Formula	Symmetry	System	Theory	Remark	Result
IrF6 adsorbed on Ir(111) precovered with 5.8 CO per nm²	-	1.03 nm² cell	RPBE//rev-vdW-DF2	the same calculation in rev-vdW-DF2 missed its lab check on clean surfaces	E_ad (negative = bound) -0.24 eV
the gas-phase dissociation MgCp(NHtBu) → Mg(NHtBu) + Cp	-	-	PBE0-D3(BJ)//ωB97X-D3(BJ)	not checked against measurements	bond strength (BDE, 0 K) 3.46 eV
a-InGaZnO (In:Ga:Zn = 5:1:3)	-	O atom (bonded to 3 In and 1 Zn at 2.01 to 2.29 Å), undefected host, quenched structure no. 5	r2SCAN	such values missed their lab check; a learned potential made the glass	electric quadrupole coupling constant C_Q of the O-17 nucleus 2.03 MHz; asymmetry η_Q of the quadrupole coupling tensor 0.46
cubic nickel	Fm-3m	freestanding [111]-oriented nanowire, 0.56 nm in diameter,, 14 atoms/cell	r2SCAN on rescaled PBEsol geometries	this method missed its lab check on elements' work functions	Φ 4.09 eV
amorphous In-Ga-Zn oxide (In:Ga:Zn = 4:2:3)	-	In atom (neighbours O at 2.09, 2.10 and 2.13 Å; nearest metal Ga at 3.29 Å; 1.86 Å from the defect) with the most spin in its sphere at an O vacancy holding one H (charge 0; as H on metal; the missing O was bonded to 3 In and 1 Zn; nearest metals In at 1.9 Å, In at 2.4 Å, Zn at 2.5 Å, In at 2.6 Å and Zn at 3.6 Å)	HSE06 on r2SCAN geometries	not checked against measurements; a learned potential made the glass; it may ionize in a larger cell; this method's Ga and In couplings were 30 to 70% too small in two measured radicals; the isotropic part lacks core polarization; this form is never the stable one in HSE06	isotropic hyperfine constant A_iso of ¹¹⁵In 6876 MHz; ¹¹⁵In HFCC (smallest-magnitude principal component) 6779 MHz; middle eigenvalue of the In-115 hyperfine matrix (ordered by magnitude) 6782 MHz; largest-magnitude eigenvalue of the In-115 hyperfine matrix 7067 MHz
hexagonal Ti2AlN	P63/mmc	sodium diffusing by the vacancy mechanism, replacing aluminum, with an aluminum-site vacancy as its partner	PBEsol on r2SCAN geometries	the same calculation in r2SCAN missed its lab check; diffusion in real samples may be far faster	activation energy for diffusion including the vacancy formation energy relative to bulk aluminum 3.93 eV
amorphous Ga-Zn-O with Ga:Zn = 5:1	-	H atom (of a hydroxyl; nearest O at 1.005 and 1.61 Å; its O has Ga at 1.96 Å (which has 5 O), Ga at 1.97 Å (5 O)) at interstitial H (charge +1; as a hydroxyl; nearest metals Ga at 2.3 Å, Ga at 2.4 Å, Ga at 2.5 Å, Ga at 2.6 Å and Ga at 3.4 Å)	LAK on r2SCAN geometries	such values missed their lab check, which had only other elements; a learned potential made the glass; includes a lasting rearrangement of the glass	C_Q (e²qQ/h) of ²H 0.176 MHz; asymmetry η_Q of the quadrupole coupling tensor 0.20
nitrogen-containing Σ = 5 (001) twist boundary in face-centred cubic Rh	-	at interstitial sites, 2.77 atoms nm⁻² of solute	r2SCAN	-	Bader charge q_B of the N impurity -0.79 e; change in grain boundary normal expansion with respect to the clean boundary 0.14 Å
Si vacancy near the interface of HfO2/SiO2 on Si (110)	-	2.8 Å inside the Si from Si/SiO2 interface 1 (top (110) face of Si), site with 4 bonds to Si	HSE06	one site in one model; one charge is only metastable; includes a wider rearrangement of the stack; this method missed its lab check; includes rebonding	E − E_v of Si for the vertical +1 → 0 transition 0.67 eV; Franck-Condon shift in the final state of the +1 → 0 charge transition 0.98 eV; ΔQ (+1/0) 20.4 amu^½ Å
bulk GaSb (F-43m) in which C substitutes for 6.25% of the Sb (N_C = 1.1×10²¹ cm⁻³)	-	neutral dopants in a periodic supercell, lattice constants fixed at the undoped r2SCAN+rVV10 values, without SOC	r2SCAN	the same calculation in HSE06 missed its lab check	absorption-edge blueshift of the pristine host in the rigid-band approximation (RBA) at equivalent hole doping 0.711 eV; conductivity effective mass of the undoped host with the same number of holes in the rigid-band model 0.348 mₑ; unscreened plasma energy of the undoped host in the rigid-band approximation at the same hole concentration 2.09 eV
initially bare Si(111), with adatoms and rest atoms (2×2), after adsorbing 3.9 F per nm²	-	removal of one surface atom as SiF4(g), 1.53 nm² cell	r2SCAN+rVV10	not checked against measurements; an upper bound	ΔE_removal at the most favorable site found, with any ligands drawn from the surface 3.20 eV
hydroxylated monoclinic HfO2(-111), with 2.3 terminal OH, 2.3 bridging OH and 2.3 H2O per nm²	-	reaction O-H* + Sn(NMe2)4 → O-Sn(NMe2)3* + HNMe2 (first ligand exchange), 1.31 nm² cell	ωB97M-V//r2SCAN+rVV10	r2SCAN+rVV10 missed its lab check on barriers; a barrierless path may exist; the path ends above the lowest product, and the step's own rise may be far lower	energetic span δE, max(E_j − E_i) with state j after state i, desorption included 1.12 eV
a-InGaZnO (In:Ga:Zn = 5:1:6)	-	O atom (of a hydroxyl; neighbours In at 2.24 Å (which has 6 O), In at 2.28 Å (6 O), In at 2.34 Å (6 O); H at 0.996 Å; 1.0 Å from the defect) at interstitial H (charge +1; as a hydroxyl; nearest metals Zn at 2.4 Å, In at 2.5 Å, In at 2.6 Å, In at 2.7 Å and In at 3.0 Å)	r2SCAN ΔSCF	a learned potential made the glass; the structure isn't a minimum in HSE06; without the cell's charged background, about 0.2 eV higher per unit of positive charge	XPS chemical shift ΔE_b of the O 1s level relative to its mean in the defect-free film 1.22 eV
a-InGaZnO (In:Ga:Zn = 3:1:1)	-	O atom (neighbours Zn at 2.09 Å (which has 4 O), In at 2.19 Å (5 O), In at 2.25 Å (5 O), In at 2.31 Å (4 O); 2.42 Å from the defect) at an O vacancy holding one H (charge -1; as H on metal; the missing O was bonded to 2 In and 2 Zn; nearest metals Zn at 1.8 Å, Zn at 1.9 Å, In at 2.1 Å, In at 2.6 Å and Zn at 3.7 Å)	HSE06 ΔSCF on r2SCAN geometries	not checked against measurements; a learned potential made the glass; it may ionize in a larger cell; metals trap two of the electrons, and in HSE06 such forms are almost never as stable as charge +1; without the cell's charged background, about 0.2 eV higher per unit of positive charge	XPS chemical shift ΔE_b of the O 1s level relative to its mean in the defect-free film -0.46 eV
amorphous In-Zn-O with In:Zn = 1:3	-	Zn atom (bonded to 4 O; 2.29 Å from the defect) at interstitial H (charge -1; as a hydroxyl; nearest metals Zn at 2.3 Å, Zn at 2.5 Å, Zn at 2.7 Å, In at 2.7 Å and In at 2.7 Å)	LAK on r2SCAN geometries	such values missed their lab check; a learned potential made the glass; it may ionize in a larger cell; metals trap two of the electrons, and in HSE06 such forms are almost never as stable as charge +1	⁶⁷Zn quadrupolar coupling constant C_Q -17.9 MHz
SiH2Cl2(ads) → SiHCl2(ads) + H(ads) on Si-terminated TaSi2(10-12), N(CH3)2-precovered at 3.9 nm⁻²	-	1.53 nm² surface supercell	rev-vdW-DF2	this method missed its lab check on clean surfaces' barriers; the layer rearranges into a higher form than its reference, and a lower one may exist; getting through the layer probably has a higher barrier; it binds differently on the clean surface	coverage-induced shift of the transition-state energy from its clean-surface value, both relative to the gas phase 0.68 eV